When In-substituted wurtzite GaN (8.33% cation-site substitution) ((0001) growth plane, 0% biaxial strain, disorder represented by a single quasi-random Ga44In4N48 supercell) is calculated with r2SCAN+rVV10, the mean Bader charge of Ga is 1.67 e.

We ran DFT-HSE06 on Er on Zn's site in ZnTe (F-43m) and found that its distance from the Er atom to its nearest neighbour, Te (charge -1) is 2.87 Å and its displacement of the Er atom from the lattice site (charge -1) is 0.33 Å.